DFT-r2SCAN run on Rh-Ir-Pt compound Rh₅Ir₂Pt in I4/mmm finished: Rh 4d contribution to N(EF) in states per eV per Rh atom = 1.16, Ir 5d contribution to N(EF) in states per eV per Ir atom = 0.93, Pt 5d contribution to N(EF) in states per eV per Pt atom = 0.80
DFT-r2SCAN run on Sr-Au-In compound Sr₂AuIn₈ in P4/mmm finished: Sr 4d contribution to N(EF) in states per eV per Sr atom = 0.49, Au 5d contribution to N(EF) in states per eV per Au atom = 0.12, In 5s contribution to N(EF) in states per eV per In atom = 0.10, In 5p contribution to N(EF) in states per eV per In atom = 0.40
DFT-r2SCAN run on rubidium copper actinium fluoride Rb₂Cu₃AcF₁₂ in R3̄m finished: Cu 3d contribution to N(EF) in states per eV per Cu atom = 0.18, Ac 6d contribution to N(EF) in states per eV per Ac atom = 0.001, Ac 5f contribution to N(EF) in states per eV per Ac atom = 0.00, F 2p contribution to N(EF) in states per eV per F atom = 0.017
DFT-r2SCAN run on barium cobalt silicide BaCo₂Si₂ in I4/mmm finished: Ba 5d contribution to N(EF) in states per eV per Ba atom = 0.23, Co 3d contribution to N(EF) in states per eV per Co atom = 0.34, Si 3p contribution to N(EF) in states per eV per Si atom = 0.20